Nd4Al2O9 [P21/c] | r2SCAN+rVV10 | formation energy per atom: -3.61 eV atom⁻¹
Zr6N [No. 148] | r²SCAN | formation energy per atom: -0.59 eV atom⁻¹
IrAuSe4 [No. 10] | r²SCAN | formation energy per atom: -0.30 eV atom⁻¹
SnMg2SiAs4 [No. 82] | r²SCAN | formation energy per atom: -0.41 eV atom⁻¹
CuBaN [No. 15] | r²SCAN | formation energy per atom: -0.49 eV atom⁻¹
ordered Mg0.5Cd0.5Ag3 [No. 25] | r²SCAN | formation energy per atom: -0.09 eV atom⁻¹
Al2Sr3Si2 [No. 71] | r²SCAN | formation energy per atom: -0.48 eV atom⁻¹
GaNbRh2 [No. 139] | r²SCAN | formation energy per atom: -0.69 eV atom⁻¹
Al5Co6Si [No. 65] | r²SCAN | formation energy per atom: -0.54 eV atom⁻¹
Cu2YTe3 [No. 12] | r²SCAN | formation energy per atom: -0.70 eV atom⁻¹
Bi2Y3Te [No. 71] | r2SCAN+rVV10 | formation energy per atom: -1.31 eV atom⁻¹
Ru4Mg4Y5 [No. 87] | r²SCAN | formation energy per atom: -0.22 eV atom⁻¹
Sc4C2S [R-3m] | r²SCAN | formation energy per atom: -1.14 eV atom⁻¹
Ga3PtY4 [No. 44] | r²SCAN | formation energy per atom: -0.89 eV atom⁻¹
TiWCu [P4/nmm] | revTPSS | formation energy per atom: -0.12 eV atom⁻¹
Cu2BaKTe4 [No. 107] | PBEsol | formation energy per atom: -0.69 eV atom⁻¹